At the rev-vdW-DF2 level, a neutral Mo vacancy (next to 6 Te) in WMo3S4Se2Te2 (space group P3m1) (36-atom cell, from the pure elements) shows a formation energy of 2.27 eV.
According to r2SCAN-L, neutral antisite Ti on the Pt sublattice (Ti(Pt)) in IrPt2Ti (space group P4/mmm, No. 123) (32-atom supercell, referenced to the pure elements) (remark: doubtful: it includes the strain energy of another functional's geometry) has a formation energy of -0.48 eV.
At the PET-OMat-S (machine-learned potential) level, a neutral vacant Fe site (Va(Fe)) (10-fold site) in Fe9Ti2Y (space group R-3m, No. 166) (36-atom supercell, referenced to the pure elements) (remark: doubtful: a label or description may not fit the structure that was computed) shows a formation energy of 2.18 eV.
At the r2SCAN level, neutral antisite S on the Br sublattice (S(Br)) in a sheet of Br2S2Zr (30-atom supercell, referenced to the pure elements) shows a formation energy of 1.94 eV.
At the r2SCAN+D4 level, neutral antisite Ga on the Li sublattice (Ga(Li)) in GaLiSe4Zn2 (space group I-42m, No. 121) (40-atom supercell, referenced to the pure elements) (remark: doubtful: it includes the strain energy of another functional's geometry) shows a formation energy of 3.52 eV.
At the r2SCAN+D3(BJ) level, a neutral vacant Te site (Va(Te)) (site 3 of 3) in Hf2Pt2Se5Te3 (space group Pm, No. 6) (24-atom supercell, referenced to the pure elements) shows a formation energy of 1.80 eV.
According to LDA, a neutral Tl vacancy in Tl3TaS3Se (space group R3m) (32-atom cell, from the pure elements) (remark: doubtful: it includes the strain energy of another functional's geometry) has a formation energy of 2.02 eV.
According to PBEsol, neutral antisite Se on the S sublattice (Se(S)) (site 1 of 5) in Hg2S5Se3Zn6 (space group R3m, No. 160) (48-atom supercell, referenced to the pure elements) has a formation energy of 0.11 eV.
At the HSE06 level, a neutral vacant Ge site (Va(Ge)) (site 1 of 4) in Ge4S2SnTe3 (space group Cm, No. 8) (30-atom supercell, referenced to the pure elements) (remark: doubtful: it includes the strain energy of another functional's geometry) shows a formation energy of 0.05 eV.
At the r2SCAN+D3(BJ)-ATM level, a neutral Hf-on-Zr antisite (next to 6 Se) in HfZrSe3Te (space group C2/m) (36-atom cell, from the pure elements) shows a formation energy of 0.10 eV.
According to mBEEF, a neutral vacant Sn site (Va(Sn)) in N4Sc2SnZn (space group Pm, No. 6) (32-atom supercell, referenced to the pure elements) (remark: doubtful: it includes the strain energy of another functional's geometry) has a formation energy of 6.44 eV.
According to HSE06, a neutral S-on-Ag antisite in Na2AgAsS4 (space group I-4) (32-atom cell, from the pure elements) (remark: doubtful: it includes the strain energy of another functional's geometry) has a formation energy of 1.74 eV.